{"compound": "MoNiP", "space_group": "P-62m", "system": "V_{P}× defect (3-fold site), 27 atoms per supercell, pure elements as reference", "method": "revPBE", "remark": "doubtful: it includes the strain energy of another functional's geometry", "formation enthalpy [eV]": 2.45}
{"compound": "2H-TaS2", "method": "rev-vdW-DF2", "density of states within about 0.2 eV of the Fermi energy [states/eV per atom]": 0.755}
{"compound": "C40 VSi2(0001) surface", "space_group": "P6422", "system": "12.6 Å slab", "method": "WC", "magnetic moment [Bohr magnetons per atom]": 0.14}
{"compound": "Mg3ZnO4", "space_group": "P4/mmm", "system": "N_{O} defect (site 3 of 3), 1-in-16 doping, with +1.6% equibiaxial strain parallel to (001)", "method": "GGA-PBE", "remark": "doubtful: the moment doesn't fit the electron count, so bands are partly filled on this k-mesh", "total magnetization of the cell [μB]": 0.630, "maximum site-projected spin moment [μB]": 0.096}
{"compound": "InBNSb(11-20) surface", "space_group": "R3m", "system": "7.2 Å slab", "method": "GGA-PBEsol", "density of states within about 0.2 eV of the Fermi energy [states/eV per atom]": 0.220}
{"compound": "GeSiO4", "space_group": "C2221", "system": "P_{O} defect (site 1 of 2), 1/16 substitution", "method": "GGA-PBEsol", "total magnetization of the cell [μB]": 1, "maximum site-projected spin moment [μB]": 0.355}
{"compound": "theta-Al2O3", "space_group": "C2/m", "system": "(110) surface, 5.7 Å film", "method": "GGA-PBE", "mean NN distance [angstrom]": 1.776, "film thickness (nucleus to nucleus) [angstrom]": 4.964, "minimum interatomic distance [angstrom]": 1.719}
{"compound": "AlCl3", "space_group": "C2/m", "system": "sheet, 3 layers", "method": "r2SCAN+rVV10", "E_vac − E_CBM [eV]": 2.26}
{"compound": "RuCoAl2(110) surface", "space_group": "P4/mmm", "system": "8.2 Å slab", "method": "GGA-PBEsol", "mean NN distance [angstrom]": 2.464, "film thickness (nucleus to nucleus) [angstrom]": 6.252, "minimum interatomic distance [angstrom]": 2.394}
{"compound": "PdSeS", "space_group": "P21/c", "system": "S_{Se}× defect, 24-atom supercell", "method": "LDA", "computed ε(lowest unoccupied) − ε(highest occupied) [eV]": 0.000}
{"compound": "marcasite FeS2", "system": "As_{S} defect, 1/16 substitution", "method": "GGA-PBEsol", "remark": "doubtful: the moment doesn't fit the electron count, so bands are partly filled on this k-mesh", "total magnetization of the cell [μB]": 0.762, "maximum site-projected spin moment [μB]": 0.151}
{"compound": "BiSeI(010) surface", "space_group": "Pnma", "system": "8.4 Å slab", "measured": "BiSeI (Pnma): ionisation energy 6.3 eV (approximate, BiOI contamination on sample surface)", "method": "GGA-PBEsol", "IP [eV]": 5.86}
{"compound": "beta-GaS", "space_group": "P63/mmc", "system": "sheet, 4 layers", "measured": "GaS (P63/mmc): ionisation energy 6.5 eV", "method": "LDA", "IP [eV]": 5.92}
{"compound": "LuNbO4(001) surface", "space_group": "P2/c", "system": "10.5 Å slab", "method": "SevenNet-l3i5 (machine-learned potential)", "surface energy per unit area [J/m²]": 0.81}
{"compound": "SnGeBi4Se8", "space_group": "Cm", "method": "PET-OMAD-S+D3(BJ) (machine-learned potential)", "Hill-averaged shear modulus G_H [GPa]": 21.25, "polycrystalline Young's modulus (Hill) [GPa]": 54.27, "Poisson's ratio (Voigt–Reuss–Hill average)": 0.277}
{"compound": "FeTaN2(11-20) surface", "space_group": "P-6m2", "system": "5.9 Å slab", "method": "GGA-PBE", "magnetic moment [Bohr magnetons per atom]": 0.52}
{"compound": "TaVN", "space_group": "P4/nmm", "system": "N_{i}× defect, 24-atom supercell", "method": "r²SCAN", "largest displacement magnitude among host-lattice atoms [angstrom]": 0.311}
{"compound": "Ga2SeS", "space_group": "P-3m1", "system": "nanosheet, 1 monolayer", "method": "PBE+D3(BJ)", "mean NN distance [angstrom]": 2.420, "height difference Δz between the highest and lowest atoms [angstrom]": 4.750, "unit cell dimension a [angstrom]": 3.692}
{"compound": "MoSi3C4", "space_group": "P3m1", "system": "Cu_{i}× defect, 32-atom supercell", "method": "GGA-PBEsol", "total magnetization of the cell [μB]": 0.002, "maximum site-projected spin moment [μB]": 0.000}
{"compound": "NbCrN", "space_group": "P4/nmm", "system": "Mo_{Cr} defect, 1/8 substitution", "method": "GGA-PBE", "density of states within about 0.4 eV of the Fermi energy [states/eV per atom]": 0.394}
{"compound": "GeSi5(010) surface", "space_group": "Imm2", "system": "5.8-Å-thick slab passivated with hydrogen", "method": "GGA-PBE", "IP [eV]": 4.66}
{"compound": "ZnCd3Te2Se2", "space_group": "Cmm2", "method": "WC", "remark": "doubtful: it includes the strain energy of another functional's geometry", "formation energy [eV atom⁻¹]": -0.46}
{"compound": "BiSb3Te6", "space_group": "Cm", "system": "V_{Te}× defect (site 2 of 6), 30 atoms per supercell, pure elements as reference", "method": "r2SCAN+rVV10", "remark": "doubtful: it includes the strain energy of another functional's geometry", "formation enthalpy [eV]": 1.44}
{"compound": "SbGaSe2Te", "space_group": "R3m", "system": "nanosheet, 1 monolayer", "method": "LDA", "remark": "doubtful", "E_vac − E_CBM [eV]": 4.64}
{"compound": "hcp Al", "space_group": "P63/mmc", "measured": "Al (phase not stated): density 2.7 g/cm³ (293 K, cubic)", "method": "GGA-PBE", "unit cell dimension a [angstrom]": 2.857, "c-axis lattice parameter [angstrom]": 4.703, "density [g/cm3]": 2.695, "mean NN distance [angstrom]": 2.857, "minimum interatomic distance [angstrom]": 2.857}
{"compound": "fcc Ni(110) surface", "system": "14.7 Å slab", "measured": "Ni (Fm-3m): mean surface energy 2.28 J/m² (crystal-vapor)", "method": "MACE-MPA-0 (machine-learned potential)", "surface energy per unit area [J/m²]": 3.26}
{"compound": "rhombohedral BiFeO3", "system": "Pb_{Bi} defect, 1/6 substitution", "method": "GGA-PBE", "substitutional energy [eV]": 0.76}
{"compound": "Ga4Te2SeS", "space_group": "Cm", "system": "nanosheet, 1 monolayer", "method": "LDA", "remark": "doubtful: it includes the strain energy of another functional's geometry", "formation energy [eV atom⁻¹]": -0.42}
{"compound": "InGaP2(11-20) surface", "space_group": "R-3m", "system": "3.7 Å slab", "method": "LDA", "vacuum work function [eV]": 4.85}
{"compound": "MoCrSi2(001) surface", "space_group": "P21", "system": "14.1 Å slab", "method": "GGA-PBEsol", "surface energy per unit area [J/m²]": 2.51}
{"compound": "GaAl4N5", "space_group": "R3m", "method": "SevenNet-0+D3(BJ) (machine-learned potential)", "formation energy [eV atom⁻¹]": -1.35}
{"compound": "HfO2", "system": "(100)-cut slab, ca. 7 Å thick", "method": "TPSS", "IP [eV]": 5.72}